Calculated properties

With r2SCAN, we obtain for substitutional indium on an tantalum site in a-TaC (averaged over the different sites) (remark: not checked against measurements; a learned potential made the glass; other atoms move most in some hops; some hops don't start from their lowest state; only 2 sites gave a value; sites were chosen for an easy hop of the host's atom) a vacancy-mediated migration barrier into an adjacent Ta vacancy of 0.53 eV.
Calculations on Mo on Al's site in rhombohedral LaAlO3 [R-3c] with r2SCAN yield a minimum Mo–O interatomic distance in charge state 0 of 2.03 Å, an off-center displacement of Mo (charge state 0) of 0.00 Å, a minimum Mo–O interatomic distance in charge state -1 of 2.07 Å and an off-center displacement of Mo (charge state -1) of 0.00 Å.
Calculations on a Rh substitutional on Ge in cristobalite-like germanium diselenide [I$\bar{4}$2d] with HSE06 yield a minimum Rh–Se interatomic distance in charge state +1 of 2.30 Å, an off-center displacement of Rh (charge state +1) of 0.02 Å, a minimum Rh–Se interatomic distance in charge state 0 of 2.33 Å, an off-center displacement of Rh (charge state 0) of 0.26 Å, a minimum Rh–Se interatomic distance in charge state -1 of 2.34 Å and an off-center displacement of Rh (charge state -1) of 0.46 Å.
With harmonic transition-state theory on optB88-vdW//rev-vdW-DF2, we obtain for the reaction Hf(CH3OH)(MeCp)2(NH2)* → Hf(MeCp)2(NH2)* + CH3OH* on Hf/N-terminated HfN(100) (remark: the same calculation in rev-vdW-DF2 missed its lab check on barriers) a base-10 logarithm of the forward reaction rate constant in s⁻¹ at 200 °C of 7.7, a base-10 logarithm of the forward reaction rate constant in s⁻¹ at 300 °C of 8.6, a base-10 logarithm of the forward reaction rate constant in s⁻¹ at 400 °C of 9.3 and a log10(k$_{rev}$/s⁻¹) at 300 °C, per site at unit coverages of 5.8.
With PBEsol on r²SCAN geometries, we obtain for vacancy-mediated Mg diffusion in Ti$_2$AlC [P6$_3$/mmc] (replacing aluminum, with an aluminum-site vacancy as its partner) (remark: the same calculation in r2SCAN missed its lab check) a diffusion activation energy at constant vacancy concentration of 0.82 eV.
With HSE06 on r²SCAN+rVV10 geometries, we obtain for MoS$_2$, 6 layers, AbA/CaC/BcB/CaC/AbA/BcB stacking (anion positions in capital letters, lowest atomic plane first) (remark: not checked against measurements) a projected weight of the highest-energy valence band state on layer 6 from the bottom of 11 %, a CBM energy at the K point referenced to the top-surface vacuum level of -4.372 eV, a layer 1 contribution to the CBM (layers counted from the bottom) of 0.00 %, a layer 2 contribution to the CBM (layers counted from the bottom) of 0.00 %, a layer 3 contribution to the CBM (layers counted from the bottom) of 100 % and a layer 4 contribution to the CBM (layers counted from the bottom) of 0.00 %.
With HSE06, we obtain for a Zr substitutional on Hf complexed with a Si substitutional on Hf in m-hafnia (charge -1, spin 1/2, about C1 symmetry, nucleus: O with 3 Hf at 2.07 to 2.13 Å, 2.75 Å from the atom with the most spin) an atomic p spin population ρ$_p$ (PAW sphere) of 0.022 electrons.
Calculations on the recoil ejection of SiF2 from the surface of non-crystalline Si$_3$N$_4$ with NH$_2$ and NH, rearranged, then with added HF at an areal density of 6.9 nm⁻² (T = 0 K, supercell area 1.16 nm², outward normal recoil of the whole SiF$_2$ species, with its Si atom 3.41 Å deeper than the topmost atom and 2 Si–N bonds to the surface) with r2SCAN (remark: a learned potential made the glass) yield a ⟨d(Si-N)⟩ to the surface before the kick of 1.69 Å, a mean internal Si-F bond length of the group before the kick of 1.58 Å, an initial net Bader charge of the group of 1.49 e, a q(Si) of the kicked atom (Bader partitioning, before recoil) of 3.18 e and an average net atomic charge (Bader) per N atom bonded to it before the recoil is applied of -2.15 e.
Calculations on Co substituting for Ni at the Σ9 (221)[1-10] symmetric tilt grain boundary in CsCl-type NiAl (1.35 solute atoms per nm²) with RPBE (remark: not checked against measurements; a lower structure may exist; the solute's site lies off the boundary plane) yield a segregation energy relative to the equivalent site in bulk NiAl (negative if bound), most stable site of 0.06 eV.
Calculations on an O atom (bonded to 3 In and 1 Ga; to 2 In and 1 Ga without the defect; 2.97 Å from the defect) at an O vacancy with one H 2.3 Å away (charge -1; as H on metal; the missing O was bonded to 3 In and 1 Ga; the metals nearest to the vacant site are Ga at 1.8 Å, In at 2.1 Å, In at 2.3 Å, In at 2.7 Å and Zn at 3.0 Å) in amorphous indium gallium zinc oxide with an atomic ratio of In:Ga:Zn = 3:1:2 with r2SCAN (remark: such values missed their lab check; a learned potential made the glass; the structure isn't a minimum in HSE06; it may ionize in a larger cell; metals trap two of the electrons, and in HSE06 such forms are almost never as stable as charge +1) yield a ¹⁷O quadrupole coupling C_Q (eQV_zz/h) of 2.69 MHz and an EFG asymmetry parameter η of 0.59.
Calculations on the surface reaction AlH(CH$_3$)$_2$_ads → Al(CH$_3$)$_2$_ads + H_ads on RuAl(110), Al/Ru termination with optB88-vdW//rev-vdW-DF2 (remark: the same calculation in rev-vdW-DF2 missed its lab check; it probably has a faster way to split) yield an E$_{TS}$ − E$_{IS}$, with the adsorbed reactant as initial state of 0.24 eV and an E$_{TS}$ − E(gas-phase reactant) of -2.44 eV.
With PBEsol, we obtain for Ca at the Σ5 (310)/[001] symmetric tilt GB in body-centred cubic Mo (solute concentration at the boundary of 1 atom/0.78 nm²) (remark: only its sign in r2SCAN was checked against measurements) a Rice-Wang change in cleavage work per impurity atom (negative when embrittling), impurity at its minimum-energy site on either cleaved surface of -3.46 eV.
Calculations on one impact of a neutral 50 eV Ar atom on clean Si$_{0.5}$Ge$_{0.5}$(100)-p(2×2) surface with buckled dimers (incidence angle 0° from the normal, aimed 0.1 Å from the highest Si, line passing an Si (depth 0.9 Å) at 0.10 Å and an Ge (depth 3.1 Å) at 1.97 Å, 0 K, depths below the host's topmost atom, negative if above) with r²SCAN molecular dynamics (remark: one trajectory, not a mean) yield a nearest-neighbor distance d$_{NN}$ of the projectile at 31.1 fs of 2.41 Å, a nearest-neighbor distance d$_{NN}$ of the projectile at 55.5 fs of 2.27 Å, a nearest-neighbor distance d$_{NN}$ of the projectile at 109.6 fs of 3.44 Å, a nearest-neighbor distance d$_{NN}$ of the projectile at 160.9 fs of 2.80 Å, a nearest-neighbor distance d$_{NN}$ of the projectile at 228.9 fs of 3.39 Å and a nearest-neighbor distance d$_{NN}$ of the projectile at 288.9 fs of 4.06 Å.
Calculations on wurtzite GaN with Zn on 25% of the cation sites and Ge on 25% of the cation sites (stress-free, one quasi-random Ga24Zn12Ge12N48 cell, single domain) with PBEsol (remark: the same calculation in r2SCAN+rVV10 missed its lab check) yield a piezoelectric charge coefficient (d33) of 2.6 pm/V, a piezoelectric charge coefficient (d31) of -1.4 pm/V, a piezoelectric charge coefficient (d15) of -3.3 pm/V and an effective piezoelectric coefficient d33,f of a clamped film along c of 1.84 pm/V.
Calculations on Ti/Hf(0001) (single adatom) with transition-state theory on PBEsol (remark: the same calculation in r2SCAN+rVV10 missed its lab check on barriers; only a scale, as the barrier is under 3 kT) yield a rate constant k$_{hop}$(25 °C) per path, easiest direction of 3.1e+11 s⁻¹, a rate constant k$_{hop}$(100 °C) per path, easiest direction of 4.4e+11 s⁻¹, a rate constant k$_{hop}$(250 °C) per path, easiest direction of 6.6e+11 s⁻¹ and a rate constant k$_{hop}$(400 °C) per path, easiest direction of 8.3e+11 s⁻¹.
With ωB97X-D3(BJ), we obtain for the reactant-side complex (gas-phase ligand exchange, MoF$_5$ + SiH(CH$_3$)$_3$ → MoHF$_4$ + SiF(CH$_3$)$_3$) (S = 1/2) a r(Mo–F) of the scissile bond of 1.89 Å, a Mo-F Mayer bond order (bond broken by the reaction) of 0.83, a r(Si–H) of the scissile bond of 1.54 Å, a Si-H Mayer bond order (bond broken by the reaction) of 0.58, a Mo–H distance (bond formed in the reaction) of 1.94 Å and a MBO of the Mo–H bond that forms in the reaction of 0.34.
Calculations on a (001)-oriented ferroelectric PbZr$_{0.5}$Ti$_{0.5}$O$_3$ film (P4mm) sandwiched between short-circuited TiN(001) electrodes (16 cation planes thick, ending in (Zr,Ti)O2 below and PbO above, ordered alloy, rock-salt TiN strained to fit the film, abrupt single-domain model, polarized away from the top interface) with r²SCAN+rVV10 (remark: the same calculation in HSE06 missed its lab check; the electrode is strained by up to 5.5%; sensitive to spin; carriers spilled into the film in r2SCAN+rVV10, so barriers and fields reflect a pinned band edge, not the interface; electrons in the film probably pin an interface's barrier) yield an n-type Schottky barrier with polarisation pointing away from the interface of 0.05 eV, a Φ$_n$ (P pointing toward the interface) of -0.26 eV, a hole injection barrier at the electrode from which the polarization points away of 2.75 eV and a hole SBH at the interface on the head side of the polarization vector of 3.06 eV.
With HSE06 ΔSCF on r²SCAN+rVV10 geometries, we obtain for a C atom (bonded to H, 2 C and Hf; one of 5 alike) of intact adsorbed HfCp(NMe2)3 on amorphous SiO$_2$ surface with F at an areal density of 4.1 atoms/nm² (adsorbed at a surface density of 0.69 × 10¹⁴ per cm²) (remark: its lab check passed, but had no case like this; one small patch, and a learned potential made the glass; the surface is metastable, as it has a lower form) a binding energy E$_b$ of the carbon 1s level with respect to the vacuum level of the surface without adsorbates (calibrated to one measured line) of 290.54 eV.
With RPBE//rev-vdW-DF2, we obtain for the loss of one H atom from adsorbed Ti(CH3)2 to the Si/Ti-terminated Ti5Si3(0001) surface, leaving Ti(CH2)(CH3)* and H* (remark: the program warned about an electronic state) an E$_{TS}$ − E$_{IS}$, with the adsorbed reactant as initial state of 0.81 eV.
Calculations on the surface reaction Al(C$_2$H$_5$)Br* → Al(C$_2$H$_5$)* + Br* on aluminum-terminated D023-ZrAl$_3$(110) with harmonic transition-state theory on r²SCAN+rVV10//rev-vdW-DF2 (remark: the same calculation in rev-vdW-DF2 missed its lab check on barriers) yield a base-10 logarithm of the forward reaction rate constant in s⁻¹ at 200 °C of 11.5, a base-10 logarithm of the forward reaction rate constant in s⁻¹ at 300 °C of 11.6, a base-10 logarithm of the forward reaction rate constant in s⁻¹ at 400 °C of 11.8 and a log10(k$_{rev}$/s⁻¹) at 300 °C, per site at unit coverages of 10.3.
With HSE06-D3(BJ)//r²SCAN+rVV10, we obtain for the ligand transfer F* + AlCl(CH3)2 → CH3* + AlFCl(CH3), which hands CH3 to a top Al atom (originally bonded to 5 F) on α-AlF$_3$(01$\bar{1}$2) (CN = 5 site) (in-plane supercell area: 1.92 nm2) (remark: r2SCAN+rVV10 missed its lab check on barriers; a higher saddle may lie on the way; a lower path may exist; the saddle may be that of another motion) an E$_a$ from the adsorbed state of 0.77 eV, a transition-state energy relative to the separated reactants of -1.35 eV and a transition-state energy relative to the adsorbed products of 0.45 eV.
Calculations on a Ga substitutional on Si complexed with a F substitutional on C in 4H-silicon carbide [P6$_3$mc] (4H polytype, charge +1, spin 1/2, on the hexagonal site of Si and the quasi-cubic site of C, about C1 symmetry, nucleus: Si with 4 C at 1.87 to 1.90 Å, 2.92 Å from the atom with the most spin) with PBEsol on HSE06 geometries (remark: this charge is never the stable one; rough, as it's sensitive to the k-mesh; the isotropic part lacks core polarization) yield a ²⁹Si isotropic hyperfine coupling constant of -38.6 MHz and an anisotropic ²⁹Si hyperfine constant b (A∥ = a + 2b) of -1.42 MHz.
Calculations on a Hf substitutional on Zr complexed with a Cl substitutional on O in baddeleyite (zirconium dioxide) (charge 0, spin 1/2, on the O site with 3 Zr at a mean 2.09 Å, about C1 symmetry, nucleus: Cl with 1 Hf at 2.42 Å, 2 Zr at 2.44 to 2.59 Å and 3 O at 2.65 to 2.70 Å, part of the defect, 2.44 Å from the atom with the most spin) with r²SCAN on HSE06 geometries yield a net spin within the atom's Voronoi cell of 0.013 electrons.
Calculations on an O vacancy (charge +1; the missing O was bonded to 4 Zn; nearest metals Zn at 1.8 Å, Zn at 2.1 Å, Zn at 3.1 Å, Zn at 3.2 Å and In at 3.4 Å) in amorphous indium gallium zinc oxide with an atomic ratio of In:Ga:Zn = 1:1:4 with HSE06 (remark: not checked against measurements; a learned potential made the glass; it may ionize in a larger cell) yield an energy relative to the average of the two neighboring charge states (positive if this form is never stable) of 1.11 eV.
With transition-state theory on ωB97M-V//r²SCAN+rVV10, we obtain for the reaction Ga(C2H5)3(g) → Ga(C2H5)2* + C2H5* (dissociative adsorption; Ga(C2H5)2 goes to the N atom and C2H5 to the Al atom) at two top atoms that face each other across a trough (bare Al and bare N) on clean AlN (10$\bar{1}$0) facet (1.23 nm² simulation cell) (remark: r2SCAN+rVV10 missed its lab check on barriers; a higher saddle may lie on the way) a log₁₀ of the first-order rate constant for reaction from the adsorbed state, in s⁻¹, at 1100 °C of 11.0, a log₁₀ of the first-order rate constant for reaction from the adsorbed state, in s⁻¹, at 1350 °C of 11.3 and a log₁₀ of the first-order rate constant for reaction from the adsorbed state, in s⁻¹, at 1600 °C of 11.6.
With RPBE on r²SCAN geometries, we obtain for an In substitutional on Ta in tantalum carbide [Fm$\bar{3}$m] (element-rich limits at μ$_i$ = μ$_i$(pure element) or where a vacancy formation energy reaches zero, other compounds neglected) (remark: not checked against measurements) a solution energy of In under Ta-rich conditions, relative to bulk In of 4.30 eV and a solution energy of In under C-rich conditions, relative to bulk In of 3.88 eV.
Calculations on MeOH adsorbed on bare tetragonal SrTiO3(001), TiO2-ended (0.83 intact molecules per nm²) with HSE06-D3//r²SCAN+rVV10 (remark: the real surface's reconstruction is left out) yield an adsorption energy, defined as E(adsorbate/surface) − E(surface) − E(free adsorbate) of -1.12 eV.
Calculations on V_GaH_3 near the interface of amorphous SiO$_2$ on amorphous InGaZnO$_4$ (in the amorphous InGaZnO$_4$, 2.6 Å away from interface 1) with HSE06 (remark: one site in one model) yield a net spin moment of the cell at charge +1 of 1 Bohr magnetons and a maximum Hirshfeld spin moment on a single atom (O), charge state +1 of 0.88 Bohr magnetons.
Calculations on the •Ge≡Ge3 defect near the GeO$_2$/Ge(001) interface (0.9 Å into the Ge from interface 1, total charge 0, reaction: among the atoms of Ge• + NH3, a step that breaks Ge-Ge and N-H and forms Ge-H and Ge-N) with r²SCAN + harmonic transition-state theory (remark: one path at one site in one model; a more direct path may be much lower; may include a change elsewhere in the stack; more than one step, with one saddle converged; only H's modes are counted; no tunnelling; not checked against measurements) yield a forward H/D kinetic isotope effect at 125 °C of 5.3 and a forward H/D kinetic isotope effect at 400 °C of 2.7.
Calculations on the MoCl$_5$/In$_{0.5}$Ga$_{0.5}$As(110) adsorption system with a bare substrate (0.69 intact molecules per nm²) with ωB97M-V//r²SCAN+rVV10 (remark: the same calculation in r2SCAN+rVV10 missed its lab check; partly dissociated, with a bond stretched by over 18%; the alloy is an ordered stand-in) yield an adsorption energy, defined as E(adsorbate/surface) − E(surface) − E(free adsorbate) of -2.71 eV.
With RPBE//rev-vdW-DF2, we obtain for Si2Cl6 adsorbed on Si-terminated CoSi2(111) precovered with 8.1 Cl per nm² (1.12 nm² cell) (remark: the same calculation in rev-vdW-DF2 missed its lab check on clean surfaces; the surface itself rearranges) an energy of adsorption (negative = exothermic) of 0.16 eV and a ΔE$_{ads}$ relative to the clean surface (positive = weaker adsorption) of -0.21 eV.
With HSE06, we obtain for a substitutional W dopant in germanium (at the measured lattice, charge -1, spin 1/2, about D2d symmetry, nucleus: Ge with 4 Ge at 2.45 Å, 4.01 Å from the atom with the most spin, mean of 4 alike) (remark: the isotropic part lacks core polarization) an isotropic component of the germanium-73 hyperfine tensor of -17.8 MHz and a b(⁷³Ge) (hyperfine tensor with A∥ = a + 2b) of -0.88 MHz.